Simulation summary

At the DFT (PBEsol) level, monoclinic AlGaIn3P5(010) (Cm) (8.1 Å slab) shows an electron affinity (EA) of 4.14 eV.

At the DFT-LDA level, trigonal Cd3Se2Te(11-20) (P3m1) (6.7 Å slab) shows an electron affinity (EA) of 4.32 eV.

At the DFT-LDA level, a 2D form of monoclinic Hf2S6Ti (C2/m) (1L nanosheet) shows an electron affinity (EA) of 5.85 eV.

According to DFT-LDA, a 2D form of monoclinic indium tribromide (InBr3) (C2/m) (thickness of 2 layers) has an electron affinity (EA) of 4.54 eV.

At the r2SCAN+rVV10 level, the (001) surface of monoclinic lutetium orthoniobate (LuNbO4) (P2/c) (5.2 Å slab) shows an electron affinity (EA) of 3.21 eV.

At the DFT (PBEsol) level, the (11-20) surface of HgZn4Se3Te2 (R3m) (8.3 Å film) shows an electron affinity (EA) of 3.93 eV.

According to DFT-LDA, a sheet of In3GaSe3S (Cm) (1 layer) has an electron affinity (EA) of 4.80 eV.

According to r2SCAN meta-GGA, monoclinic ordered Mg0.8Zn0.2S(100) (C2/m) (10.6 Å slab) has an electron affinity (EA) of 3.47 eV.